First-principles data

Crystal; Symmetry; System; Method; Remark; CBM effective mass [m₀]
Al4SbAs3; P-43m; -; r2SCAN meta-GGA; -; 0.20
orthorhombic germanium(II) sulfide; -; two-dimensional crystal, 2-layer stack; r2SCAN meta-GGA; -; 1.26
MgZn3F8; Immm, orthorhombic; -; DFT (PBEsol); -; 0.46
YBi3Cl12; Im-3m, cubic; -; DFT-LDA; -; 0.24
SrCdZnAs2; P3m1, trigonal; -; GLLB-SC; -; 0.12
BiSbV2O8; P422, tetragonal; -; PBE+U; doubtful; 0.97
BaPbHfZrO6; Pmmm, orthorhombic; -; mBJ; doubtful; 0.74
BiSb3Se3Te3; Pm, monoclinic; -; r2SCAN+D3(BJ); doubtful: the gap is so narrow that the bands may be inverted; 0.14
CsTlP2S6; Imm2, orthorhombic; -; DFT (PBEsol); -; 0.74
MgSnSiO5; Amm2, orthorhombic; -; DFT (PBE); -; 0.34
PbSn3O4; Amm2, orthorhombic; two-dimensional crystal, 1 layer thick; PBE+D3(BJ); doubtful; 1.82
Sn2GeSiC2N8; Pm; -; DFT-LDA; -; 0.45
MoSSe; Cm, monoclinic; two-dimensional crystal, 2-layer stack; rev-vdW-DF2; -; 0.77
CdHgZn2SeS3; Pm, monoclinic; -; DFT-LDA; -; 0.06
Bi5SbTe9; Cm, monoclinic; two-dimensional crystal, 2-layer stack; PBE+D3(BJ); -; 0.08
Cu4OS; P-43m, cubic; -; DFT (PBEsol); -; 0.18